With DFT (r2SCAN), we obtain for Ge(In)× (site 2 of 2) in GeIn2SnTe4 [P2/m] (vs. pure elements, 32 atoms/cell) a formation energy of 0.8 eV.
With HSE06+D3(BJ), we obtain for V(Cl)× (1-fold site) in ClI [Cm] (in the iodine-rich limit, using a cell of 32 atoms) (remark: doubtful: it includes the strain energy of another functional's geometry) a formation energy of 0.4 eV.
Calculations on a neutral Ti vacancy in FeTi2O5 [P-1] (32-atom cell, from the pure elements) with hybrid DFT (HSE06) (remark: doubtful: two programs disagree under PBEsol) yield a formation energy of 7.2 eV.
With PET-OMAD-S (machine-learned potential), we obtain for a neutral Sb vacancy (next to 1 Al, 1 Ga and 2 In) in InGaAlSb3 [Cm] (36-atom cell, from the pure elements) a formation energy of 2.3 eV.
With PET-OMat-S (machine-learned potential), we obtain for V(U)× in UMn4P2 (uranium manganese phosphide) [P42/mnm] (vs. pure elements, 28 atoms/cell) a formation energy of 3.4 eV.
Calculations on Cu(i)× in Fr2NiCl6 (francium nickel chloride) [Fm-3m] (vs. pure elements, 36 atoms/cell) with DFT (PBEsol) yield a formation energy of -0.4 eV.
With DFT (r2SCAN), we obtain for a neutral Mg vacancy (site 2 of 3) in Mg5Y6Bi [Immm] (24-atom cell, from the pure elements) a formation energy of 1.9 eV.
Calculations on Te(Mo)× (site 2 of 2) in WMo2VTe8 (tungsten molybdenum vanadium telluride) [P1] (vs. pure elements, 24 atoms/cell) with DFT (r2SCAN) (remark: doubtful: it includes the strain energy of another functional's geometry) yield a formation energy of 2.8 eV.